crystal	space group	case	method	remark	result
Nb2N	P-31m	Ni_i defect	r2SCAN meta-GGA	not checked against measurements	solution energy of Ni relative to bulk Ni 3.07 eV
TaSi2	P6222	W_Si defect, rich limits set by the pure elements or spontaneous vacancies, ignoring other compounds	optB86b-vdW on r2SCAN geometries	not checked against measurements	defect formation energy of dissolved W, Ta-rich chemical potentials, bulk W reference 1.81 eV; defect formation energy of dissolved W, Si-rich chemical potentials, bulk W reference 2.49 eV
NiSi	Pnma	Zn_Ni defect	RPBE on r2SCAN geometries	not checked against measurements	Zn impurity formation energy, referenced to bulk Zn and bulk Ni 2.19 eV
B- and P-doped silica glass with B:P:Si = 3:2:14 (simulated as Si28B6P4O75)	-	one CH4 molecule, at one cell's lowest site, centred 2.93 Å from the nearest atom of the undisturbed glass, closest contact H to O 2.55 Å	r2SCAN on r2SCAN+rVV10 geometries	not checked against measurements; the glass is a bond-switching model	dissolution energy (referenced to the free gas, negative if favorable) -0.04 eV